Calculated properties

Cu2ZnSiSSe3 in P1, neutral Se vacancy (site 1 of 2), 40-atom cell, from the pure elements
functional: DFT (PBEsol)
E_form: 2.71 eV

CaIr2Sn2 in P4/nmm, neutral iridium-site vacancy (V_Ir) (4-fold site), 30-atom cell, from the pure elements
functional: DFT (PBEsol)
E_form: 0.54 eV

GeInMg2Sr in I4mm, neutral magnesium antisite on the indium site (Mg_In), 25-atom cell, from the pure elements
functional: r²SCAN+rVV10
E_form: 0.80 eV

Ga6InP7 in R3, neutral phosphorus antisite on the gallium site (P_Ga) (site 1 of 2), 28-atom cell, from the pure elements
functional: DFT (PBEsol)
E_form: 2.66 eV

BeS3Se3Zn5 in Cm, neutral sulfur-site vacancy (V_S) (site 2 of 3), 36-atom cell, from the pure elements
functional: HSE06 hybrid DFT
E_form: 3.84 eV

CaI6Th in R-3, neutral calcium interstitial (Ca_i), 32-atom cell, from the pure elements
functional: SCAN
remark: doubtful: it includes the strain energy of another functional's geometry
E_form: -0.48 eV

V6WGe in Amm2, neutral Ge-on-V antisite (site 1 of 4), 32-atom cell, from the pure elements
functional: DFT (PBEsol)
E_form: -1.02 eV

AlAs5In5Sb in P3m1, neutral arsenic-site vacancy (V_As) (site 1 of 5), 36-atom cell, from the pure elements
functional: OFR2
remark: doubtful: it includes the strain energy of another functional's geometry
E_form: 2.54 eV

Al3InMg2O8 in C2/m, neutral aluminum-site vacancy (V_Al) (4-fold site), 28-atom cell, from the pure elements
functional: vdW-DF-cx
remark: doubtful: it includes the strain energy of another functional's geometry
E_form: 12.40 eV

RbAgZnS2 in Cmme, neutral S-on-Ag antisite, 40-atom cell, from the pure elements
functional: TM
remark: doubtful: it includes the strain energy of another functional's geometry
E_form: 0.76 eV

Bi2Se3 (bismuth triselenide) in R-3c, neutral selenium interstitial (Se_i), 30-atom cell, Se-rich
functional: DFT (PBEsol)
E_form: 0.52 eV

La2SiZn in P2_1/m, neutral zinc antisite on the lanthanum site (Zn_La) (next to 4 Si and 3 Zn), 32-atom cell, from the pure elements
functional: BEEF-vdW
remark: doubtful: it includes the strain energy of another functional's geometry
E_form: 1.86 eV

Y2BiSbO8 in Cmmm, neutral Bi-on-Y antisite, 24-atom cell, from the pure elements
functional: BLYP
remark: doubtful: it includes the strain energy of another functional's geometry
E_form: 7.07 eV

gamma-lead tetragermanate, neutral oxygen-site vacancy (V_O) (site 5 of 5), 28-atom cell, from the pure elements
functional: DFT (PBEsol)
E_form: 3.63 eV

La2NbO8Ta in C2, neutral tantalum interstitial (Ta_i), 24-atom cell, from the pure elements
functional: MS0
remark: doubtful: it includes the strain energy of another functional's geometry
E_form: 4.66 eV

O4TaV in I4_1md, neutral oxygen-site vacancy (v_O) (next to 2 Ta and 1 V), 36-atom cell, from the pure elements
functional: DFT (PBEsol)
E_form: 6.02 eV